{"formula": "P in place of one N atom in the top plane of the TiN(100) surface", "case": "P displaced from the lattice site after relaxation", "xc": "r²SCAN+rVV10 on rescaled rev-vdW-DF2 geometries", "remark": "the same calculation in rev-vdW-DF2 missed its lab check on pure metals", "substitution energy (P taken from gaseous PH3 minus 3/2 H2, N returned to gaseous NH3 minus 3/2 H2) [eV]": -0.24, "segregation energy ΔE_seg referenced to a like site 4.3 Å beneath the surface (negative values favour this site) [eV]": -3.89}
{"formula": "one P solute atom at a top-plane substitutional site of the Ru(10-15) stepped surface", "xc": "rev-vdW-DF2", "remark": "this method missed its lab check on pure metals", "E_subst for P replacing Ru, with μ(P) = E(PH3, gas) − (3/2)E(H2, gas) and μ(Ru) = E(solid Ru) per atom [eV]": -2.70, "segregation energy ΔE_seg referenced to a like site 3.9 Å beneath the surface (negative values favour this site) [eV]": -2.90}
{"formula": "As in place of one Mo atom 2.4 Å below the Si-terminated hexagonal MoSi2(10-11) surface", "xc": "RPBE on rescaled rev-vdW-DF2 geometries", "remark": "the same calculation in rev-vdW-DF2 missed its lab check on pure metals; metastable, as a structure with a displaced host atom lies over 1 eV lower", "E_subst for As replacing Mo, with μ(As) = E(AsH3, gas) − (3/2)E(H2, gas) and μ(Mo) = E(solid Mo) per atom [eV]": 3.59, "segregation energy ΔE_seg referenced to a like site 4.6 Å beneath the surface (negative values favour this site) [eV]": -0.78}
{"formula": "substitutional Hf at a top-layer Si site of the Si-terminated tetragonal WSi2(112) surface", "xc": "rev-vdW-DF2", "remark": "this method missed its lab check on pure metals", "formation energy of substitutional Hf on the Si site (referenced to the elemental solids) [eV]": -0.08, "segregation energy ΔE_seg referenced to a like site 4.4 Å beneath the surface (negative values favour this site) [eV]": -1.25}
{"formula": "one O atom filling a single Ta vacancy 1.3 Å beneath the Al-terminated (110) facet of Al3Ta", "case": "O displaced from the lattice site after relaxation", "xc": "BEEF-vdW on rescaled rev-vdW-DF2 geometries", "remark": "the same calculation in rev-vdW-DF2 missed its lab check on pure metals; metastable, as the impurity lies lower away from the site", "E_f(O_Ta) referenced to H2O(g) − H2(g) and solid Ta [eV]": 0.64, "segregation energy ΔE_seg referenced to a like site 4.0 Å beneath the surface (negative values favour this site) [eV]": -0.31}
{"formula": "Si substituting for one Mo atom 0.7 Å beneath the stepped Mo(321) surface", "xc": "r²SCAN+rVV10 on rescaled rev-vdW-DF2 geometries", "remark": "the same calculation in rev-vdW-DF2 missed its lab check on pure metals", "formation energy of substitutional Si on the Mo site (referenced to the elemental solids) [eV]": -1.61, "segregation energy ΔE_seg referenced to a like site 4.0 Å beneath the surface (negative values favour this site) [eV]": -1.20}
{"formula": "Ni in place of one Ta atom 1.2 Å below the Si-terminated TaSi2(10-12) surface", "xc": "rev-vdW-DF2", "remark": "this method missed its lab check on pure metals", "substitutional formation energy referenced to ferromagnetic solid Ni and to solid Ta [eV]": 0.85, "segregation energy ΔE_seg referenced to a like site 4.2 Å beneath the surface (negative values favour this site) [eV]": -1.50}
{"formula": "Ga in place of one Co atom in the top plane of the ferromagnetic Co(0001) surface", "xc": "rev-vdW-DF2", "remark": "this method missed its lab check on pure metals", "energy to replace one cobalt atom with gallium, referred to gaseous GaH3 less 3/2 H2 and to ferromagnetic solid cobalt [eV]": -2.73, "segregation energy ΔE_seg referenced to a like site 4.0 Å beneath the surface (negative values favour this site) [eV]": -0.88}
{"formula": "substitutional Cu on one Al site 4.7 Å below the Al-terminated θ-CuAl2(001) surface", "xc": "rev-vdW-DF2", "remark": "this method missed its lab check on pure metals", "formation energy of substitutional Cu on the Al site (referenced to the elemental solids) [eV]": 0.30}
{"formula": "Mo in place of one Si atom in the top plane of the Si-terminated NbSi2(10-12) surface", "case": "Mo relaxes off the site", "xc": "RPBE on rescaled rev-vdW-DF2 geometries", "remark": "the same calculation in rev-vdW-DF2 missed its lab check on pure metals", "formation energy of substitutional Mo on the Si site (referenced to the elemental solids) [eV]": 2.28, "segregation energy ΔE_seg referenced to a like site 4.1 Å beneath the surface (negative values favour this site) [eV]": 0.13}
{"formula": "As in place of one Ti atom 4.5 Å below the Ti(0001) surface", "xc": "RPBE on rescaled rev-vdW-DF2 geometries", "remark": "the same calculation in rev-vdW-DF2 missed its lab check on pure metals; magnetic, but relaxed without spin", "E_subst for As replacing Ti, with μ(As) = E(AsH3, gas) − (3/2)E(H2, gas) and μ(Ti) = E(solid Ti) per atom [eV]": -1.96}
{"formula": "O in place of one Si atom 3.1 Å below the Ni-terminated δ-Ni2Si(100) surface", "case": "axes b < a < c, O relaxes off the site", "xc": "r²SCAN+rVV10 on rescaled rev-vdW-DF2 geometries", "remark": "the same calculation in rev-vdW-DF2 missed its lab check on pure metals; the clean slab may be magnetic", "E_f(O_Si) referenced to H2O(g) − H2(g) and solid Si [eV]": 3.96}
{"formula": "Ag in place of one Ni atom 0.7 Å below the Si-terminated NiSi2(111) surface", "case": "Ag relaxes off the site", "xc": "r²SCAN+rVV10 on rescaled rev-vdW-DF2 geometries", "remark": "the same calculation in rev-vdW-DF2 missed its lab check on pure metals", "incorporation energy of Ag in place of Ni with respect to crystalline Ag and ferromagnetic crystalline Ni [eV]": 2.56}
{"formula": "one N atom filling a single Ti vacancy 4.0 Å beneath the Al-terminated (110) facet of Al3Ti", "case": "N displaced from the lattice site after relaxation", "xc": "BEEF-vdW on rescaled rev-vdW-DF2 geometries", "remark": "the same calculation in rev-vdW-DF2 missed its lab check on pure metals", "E_subst for N replacing Ti, with μ(N) = E(NH3, gas) − (3/2)E(H2, gas) and μ(Ti) = E(solid Ti) per atom [eV]": 2.46}
{"formula": "Ag substituting for one Pd atom at a depth of 2.3 Å in Pd(111)", "xc": "r²SCAN+rVV10 on rescaled rev-vdW-DF2 geometries", "remark": "the same calculation in rev-vdW-DF2 missed its lab check on pure metals", "formation energy of substitutional Ag on the Pd site (referenced to the elemental solids) [eV]": -0.13, "segregation energy ΔE_seg referenced to a like site 4.5 Å beneath the surface (negative values favour this site) [eV]": -0.06}
{"formula": "B in place of one Si atom 5.1 Å below the Si-terminated C49-TiSi2(021) surface", "case": "axes a < c < b", "xc": "rev-vdW-DF2", "remark": "this method missed its lab check on pure metals; the real surface would probably be partly covered by its own adatoms", "E_subst for B replacing Si, with μ(B) = E(BH3, gas) − (3/2)E(H2, gas) and μ(Si) = E(solid Si) per atom [eV]": 0.23}
{"formula": "Sb substituting for one Ir atom at a depth of 3.8 Å in Ir(100)", "xc": "BEEF-vdW on rescaled rev-vdW-DF2 geometries", "remark": "the same calculation in rev-vdW-DF2 missed its lab check on pure metals; the real surface reconstructs, unlike this one", "E_subst for Sb replacing Ir, with μ(Sb) = E(SbH3, gas) − (3/2)E(H2, gas) and μ(Ir) = E(solid Ir) per atom [eV]": -0.18}
{"formula": "Al/Ru-terminated RuAl(110) with one Ru atom 4.2 Å below the surface replaced by W", "xc": "RPBE on rescaled rev-vdW-DF2 geometries", "remark": "the same calculation in rev-vdW-DF2 missed its lab check on pure metals", "formation energy of substitutional W on the Ru site (referenced to the elemental solids) [eV]": 1.26}
{"formula": "CoSi(100) slab with one Al atom substituted at the Co site 0.1 Å below its Co/Si-terminated surface", "xc": "RPBE on rescaled rev-vdW-DF2 geometries", "remark": "the same calculation in rev-vdW-DF2 missed its lab check on pure metals; the clean slab may be magnetic", "incorporation energy of Al in place of Co with respect to crystalline Al and ferromagnetic crystalline Co [eV]": 0.44}
{"formula": "NiSi(010) slab with one Ru atom substituted at the Ni site 0.1 Å below its Ni/Si-terminated surface", "case": "c > a > b cell setting", "xc": "BEEF-vdW on rescaled rev-vdW-DF2 geometries", "remark": "the same calculation in rev-vdW-DF2 missed its lab check on pure metals", "incorporation energy of Ru in place of Ni with respect to crystalline Ru and ferromagnetic crystalline Ni [eV]": 0.26, "segregation energy ΔE_seg referenced to a like site 5.0 Å beneath the surface (negative values favour this site) [eV]": 0.23}
{"formula": "Pt in place of one Rh atom 3.7 Å below the Rh(100) surface", "xc": "rev-vdW-DF2", "remark": "this method missed its lab check on pure metals", "formation energy of substitutional Pt on the Rh site (referenced to the elemental solids) [eV]": -0.06}
{"formula": "Co substituting for one Al atom at a depth of 4.7 Å in Al(111)", "xc": "r²SCAN+rVV10 on rescaled rev-vdW-DF2 geometries", "remark": "the same calculation in rev-vdW-DF2 missed its lab check on pure metals; a lower magnetic state may have been missed", "substitutional formation energy referenced to ferromagnetic solid Co and to solid Al [eV]": -0.35}
{"formula": "Si-terminated IrSi(011) slab with I substituted at one Si site 1.5 Å below the surface", "case": "c > a > b cell setting", "xc": "RPBE on rescaled rev-vdW-DF2 geometries", "remark": "the same calculation in rev-vdW-DF2 missed its lab check on pure metals; a whole plane shifted sideways, so it may depend on the slab's size; metastable, as the impurity lies over 1 eV lower away from the site", "ΔE for host + HI(g) → host with I replacing one Si + ½ H2(g) + Si(s) [eV]": 4.09}
{"formula": "substitutional Ti on the Si site 5.1 Å beneath the Si/Ti-terminated (0001) surface of Ti5Si3", "xc": "rev-vdW-DF2", "remark": "this method missed its lab check on pure metals", "formation energy of substitutional Ti on the Si site (referenced to the elemental solids) [eV]": 3.00}
{"formula": "one Ru atom in Pt(111) (substitutional site, top surface layer)", "xc": "r²SCAN+rVV10 on rescaled rev-vdW-DF2 geometries", "remark": "the same calculation in rev-vdW-DF2 missed its lab check on pure metals", "formation energy of substitutional Ru on the Pt site (referenced to the elemental solids) [eV]": 0.72, "segregation energy ΔE_seg referenced to a like site 4.6 Å beneath the surface (negative values favour this site) [eV]": 0.72}
{"formula": "Al/Sc-terminated Al3Sc(111) with one Sc atom 2.6 Å below the surface replaced by F", "case": "F displaced from the lattice site after relaxation", "xc": "r²SCAN+rVV10 on rescaled rev-vdW-DF2 geometries", "remark": "the same calculation in rev-vdW-DF2 missed its lab check on pure metals", "ΔE for host + HF(g) → host with F replacing one Sc + ½ H2(g) + Sc(s) [eV]": 2.01, "segregation energy ΔE_seg referenced to a like site 4.9 Å beneath the surface (negative values favour this site) [eV]": -0.50}
{"formula": "Sn substituting for one Ta atom at a depth of 2.2 Å in Ta(110)", "xc": "r²SCAN+rVV10 on rescaled rev-vdW-DF2 geometries", "remark": "the same calculation in rev-vdW-DF2 missed its lab check on pure metals", "Sn-for-Ta substitution energy vs. α-Sn(s) and Ta(s) [eV]": 0.13, "segregation energy ΔE_seg referenced to a like site 4.6 Å beneath the surface (negative values favour this site) [eV]": 0.55}
{"formula": "Al in place of one Co atom 3.8 Å below the Co/Si-terminated CoSi2(110) surface", "xc": "rev-vdW-DF2", "remark": "this method missed its lab check on pure metals", "incorporation energy of Al in place of Co with respect to crystalline Al and ferromagnetic crystalline Co [eV]": 2.36}
{"formula": "hafnium substituting for a single rhodium atom 0.5 Å beneath the silicon-terminated (011) surface of RhSi in the MnP structure", "case": "c > a > b cell setting", "xc": "RPBE on rescaled rev-vdW-DF2 geometries", "remark": "the same calculation in rev-vdW-DF2 missed its lab check on pure metals", "formation energy of substitutional Hf on the Rh site (referenced to the elemental solids) [eV]": 1.29, "segregation energy ΔE_seg referenced to a like site 3.3 Å beneath the surface (negative values favour this site) [eV]": 0.14}
{"formula": "Al/Ni-terminated NiAl(110) with one Ni atom 0.2 Å below the surface replaced by P", "case": "P displaced from the lattice site after relaxation", "xc": "RPBE on rescaled rev-vdW-DF2 geometries", "remark": "the same calculation in rev-vdW-DF2 missed its lab check on pure metals", "energy to replace one nickel atom with phosphorus, referred to gaseous PH3 less 3/2 H2 and to ferromagnetic solid nickel [eV]": 0.54, "segregation energy ΔE_seg referenced to a like site 4.2 Å beneath the surface (negative values favour this site) [eV]": -1.76}
{"formula": "Mo on Ru's site in amorphous Ru70Ta30", "case": "mean over sites", "xc": "r²SCAN", "remark": "not checked against measurements; a learned potential made the glass", "substitution energy relative to bulk Mo and bulk Ru [eV]": 0.35}
{"formula": "Ge_Ru defect 0.2 Å beneath the CsCl-type RuSi(110) surface with mixed Ru/Si termination", "xc": "RPBE on rescaled rev-vdW-DF2 geometries", "remark": "the same calculation in rev-vdW-DF2 missed its lab check on pure metals", "formation energy of substitutional Ge on the Ru site (referenced to the elemental solids) [eV]": 1.65, "segregation energy ΔE_seg referenced to a like site 4.2 Å beneath the surface (negative values favour this site) [eV]": -2.38}